DFT results

formula & case & method & remark & lower bound on the uptake rate on Mo(110) relative to that on SiO$_2$ at 250 °C, as log10 & lower bound on the uptake rate on Mo(110) relative to that on SiO$_2$ at 350 °C, as log10 & upper limit of log10 of the uptake rate on Mo(110) over that on SiO$_2$ at 250 °C & upper limit of log10 of the uptake rate on Mo(110) over that on SiO$_2$ at 350 °C \\
\hline
bare molybdenum(110) versus amorphous SiO$_2$, OH coverage 4.1 nm⁻² & initial uptake of tricarbonyl(trimethylenemethane)ruthenium after the inhibitor acetylacetone (enol) (100 Pa; a full layer wherever it stays), p$_{precursor}$ = 10 Pa & transition-state theory on rev-vdW-DF2//r²SCAN+rVV10 (no better than guessing on published processes) & this method missed its lab check on sticking probabilities; first steps on ideal surfaces, not a film's selectivity; one patch of a glass that a learned potential made; the limits are for a further step that takes 1 s or no time; the reference surface relaxed to a lower form; the slab has a lower form; this approach missed its lab check on selectivity; uptake on Mo(110) may be too high & -22.4 & -18.9 & -20.0 & -14.9 \\